Simulation summary

Crystal	Symmetry	Case	Method	Remark	Result
surface reaction HCHO_ads → CH$_{2}$_ads + O_ads on Mo(110) with 6.2 × 10¹⁴ cm⁻² of preadsorbed Br	-	cell cross-section 1.12 nm^2	r2SCAN+rVV10//rev-vdW-DF2	not checked against measurements	ΔE$_{r}$ (each adsorbed species calculated separately) -1.91 eV
hydroxylated α-Al2O3(0001), with 15.3 bridging OH per nm²	-	reaction O-H* + PCl3 → O-PCl2* + HCl (first ligand exchange), 1.37 nm² cell	transition-state theory on rev-vdW-DF2//r2SCAN+rVV10	r2SCAN+rVV10 missed its lab check on barriers	log10(k/s⁻¹) from the adsorbed state at 300 °C 8.1; log10(k/s⁻¹) from the adsorbed state at 400 °C 8.8
hydroxylated (0001) face of La$_{2}$O$_{3}$ in the hexagonal phase with an areal density of 10.0 OH per nm²	-	band of the O-H stretch of OH bonded to three La (the higher in wavenumber of 2 such; 3 modes per cell) at the reacting site before the step O-H* + MoO2Cl2 → O-MoO2Cl* + HCl, supercell cross-section 1.2 nm²	PBEsol	such values missed their lab check in r2SCAN+rVV10; one of several forms of this termination	intensity-weighted band center in the harmonic approximation 3719 cm⁻¹
Se$_{2}$W	-	Se PKA, 2H, 3-fold W-coordinated PKA, 150 atoms, T = 0 K, r2SCAN+rVV10 lattice constants, PKA direction [0.7 0.3 -1 0.48] at 31° to a bond, impact parameter 0.9 Å on the Se atom 4.6 Å ahead, one run, E$_{PKA}$ = 67.5 eV	r2SCAN molecular dynamics	-	kinetic energy of the primary knock-on atom at 6.21 fs 59.99 eV; kinetic energy of the primary knock-on atom at 8.09 fs 53.60 eV; kinetic energy of the primary knock-on atom at 12.27 fs 39.00 eV; kinetic energy of the primary knock-on atom at 18.28 fs 34.22 eV; kinetic energy of the primary knock-on atom at 28.27 fs 29.21 eV; kinetic energy of the primary knock-on atom at 41.34 fs 12.03 eV
reaction [Hf(OH)$_{2}$(H$_{2}$O)$_{6}$]²⁺ + C$_{3}$H$_{6}$O$_{3}$ ⇌ [Hf(C$_{3}$H$_{4}$O$_{3}$)(H$_{2}$O)$_{6}$]²⁺ + 2 H$_{2}$O in aqueous solution	-	ligand, in any protonation state: L-lactate	r2SCAN-D4/SMD//B3LYP-D4 with no outer waters	not checked against measurements, and ωB97M-V/SMD's mean absolute error on binding constants is 9.3 log units	log10(K$_{eq}$) at T = 25 °C 5.8
β-Si$_{3}$N$_{4}$(0001) with NH$_{2}$ and NH coverages of 6.0 and 6.0 nm⁻²	-	band of the C-H stretch of CH2 bonded to C and N (mixed with the symmetric C-H stretch of CH3 bonded to N; the lower in wavenumber of 2 such; 2 modes per cell) at the reacting site before the step N-Hf(NH2)(NEtMe)2* + NH3 → N-Hf(NH2)2(NEtMe)* + HNEtMe (earlier: Hf(NEtMe)4 binds at N-H and loses NEtMe as HNEtMe, then NH3 replaces the grafted group's NEtMe with NH2, releasing HNEtMe), supercell cross-section 1.5 nm²	r2SCAN+rVV10	such values missed their lab check in r2SCAN+rVV10	intensity-weighted band center in the harmonic approximation 2907 cm⁻¹; band position with Morse anharmonic correction 2769 cm⁻¹
amorphous oxide of In and Ga in the atomic ratio 1:1	-	In atom (bonded to 5 O and 1 H; to 6 O without the defect; 2.01 Å from the defect) at an O vacancy holding one H (charge -1; as H on metal; the missing O was bonded to 2 In and 2 Ga; nearest metals Ga at 1.9 Å, In at 2.1 Å, In at 2.2 Å, Ga at 2.3 Å and Ga at 3.6 Å)	r2SCAN	not checked against measurements; a learned potential made the glass; metals trap two of the electrons, and in HSE06 such forms are almost never as stable as charge +1; without the cell's charged background, about 0.2 eV higher per unit of positive charge; with the core hole its sign may differ	initial-state contribution to the In 1s binding energy shift from the average over In atoms in the defect-free film -0.27 eV; initial-state indium 1s core-electron binding energy minus that of the same atom without the defect 0.26 eV
metathesis reaction Al(CH$_{3}$)$_{2}$Cl + SnCl$_{4}$ → Al(CH$_{3}$)Cl$_{2}$ + Sn(CH$_{3}$)Cl$_{3}$ in the gas phase	-	-	transition-state theory with Eckart tunneling on PW6B95-D3(BJ)//ωB97X-D3(BJ)	not checked against measurements; overstated, as the saddle lies below the reactants	log10 of the high-pressure-limit rate constant (cm³ molecule⁻¹ s⁻¹) at 100 °C -14.1; log10 of the high-pressure-limit rate constant (cm³ molecule⁻¹ s⁻¹) at 200 °C -14.4; log10 of the high-pressure-limit rate constant (cm³ molecule⁻¹ s⁻¹) at 300 °C -14.5; log10 of the high-pressure-limit rate constant (cm³ molecule⁻¹ s⁻¹) at 400 °C -14.5
Se diffusion along the coincidence interface of Rh(111) with Al-terminated α-Al2O3(0001)	-	matched at 3:1 surface cells, rotated by 30°, Al2O3 strained by -2.2% and -2.2%	RPBE	the same calculation in r2SCAN missed its lab check; an idealized interface; the cell's two interfaces act on each other across the thin layer	E$_{a}$ along [-101], with any defect formation energy included 1.65 eV; E$_{a}$ along [1-21], with any defect formation energy included 1.65 eV; activation energy in the easiest direction minus the bulk value -0.84 eV; minimum Q$_{gb}$ plus segregation energy, relative to lattice diffusion -1.77 eV
diffusion of the pair of substitutional Ta and a vacancy on Al sites along the (211) twin boundary in θ-CuAl2	-	-	r2SCAN	not checked against measurements	energy change on moving the defect from bulk CuAl$_{2}$ to the boundary (negative if energetically favourable) -0.35 eV
Si	-	Ga$_\text{Si}$-Te$_\text{Si}$, charge 0, spin 1/2, about C3v symmetry, nucleus: Te with 3 Si at 2.61 to 2.62 Å and 1 Ga at 2.72 Å, part of the defect, 2.61 Å from the atom with the most spin	r2SCAN on HSE06 geometries	the cell is far too small for this state; sensitive to the k-mesh	spin-up minus spin-down electron count in the atom's Voronoi cell 0.020 electrons
amorphous oxide of In and Ga in the atomic ratio 2:1	-	In atom (bonded to 5 O; 3.91 Å from the defect) at interstitial H (charge -1; as H on metal; nearest metals In at 1.8 Å, In at 2.0 Å, Ga at 2.4 Å, Ga at 3.3 Å and Ga at 3.6 Å)	r2SCAN	not checked against measurements; a learned potential made the glass; usually not the lowest form at this charge; without the cell's charged background, about 0.2 eV higher per unit of positive charge; with the core hole its sign may differ	initial-state contribution to the In 1s binding energy shift from the average over In atoms in the defect-free film 0.30 eV; initial-state indium 1s core-electron binding energy minus that of the same atom without the defect 0.19 eV
Br-covered Pd(111) (1.0 Br atoms per nm² on the terrace)	-	etch step *PdBr + *Br → PdBr2(g) (the Pd is an adatom, and takes Br from the terrace), 1.05 nm^2 surface supercell	rev-vdW-DF2//r2SCAN+rVV10	not checked against measurements; a higher saddle may lie on the way; another form of the site takes a further ligand with no barrier; its electronic state is in doubt; the saddle may be that of another motion	forward activation energy 0.09 eV; reverse activation barrier relative to the adsorbed products 0.15 eV
IrO$_{2}$	P4$_{2}$/mnm	one I atom captured by the O monovacancy, I adjacent to 4 Ir and 6 O	r2SCAN	-	I Bader charge 0.62 e; I Bader volume 18.5 Å3
antipolar orthorhombic Pbca HfO$_{2}$ with a calcium cation fraction of 6.25% and a compensating oxygen-vacancy concentration of 3.12% of O sites	-	epitaxially strained to the (111) plane of the polar phase at -2% biaxial strain, in its own lowest-energy orientation, single Hf$_{30}$Ca$_{2}$O$_{62}$ SQS	LDA	not checked against measurements	short lattice constant of the pseudocubic cell 4.933 Å; intermediate pseudocubic lattice parameter 5.019 Å; longest pseudocubic lattice constant 5.158 Å
quartz-type GeO$_{2}$	-	Y$_\text{Ge}$ center, charge +2, spin 3/2, about C1 symmetry, nucleus: O with 2 Ge at 1.75 Å, 5.13 Å from the atom with the most spin	DD-PBE0 on HSE06 geometries	a lower, rearranged state exists; a state with opposed spins is lower; the ground state is unsure	¹⁷O isotropic hyperfine coupling constant -1.69 MHz; ¹⁷O anisotropic HFCC A$_{aniso}$ (A∥ = A$_{iso}$ + 2A_aniso) -2.02 MHz; ¹⁷O nuclear quadrupole coupling e²Qq/h -7.34 MHz; spin-up minus spin-down electron count in the atom's Voronoi cell 0.030 electrons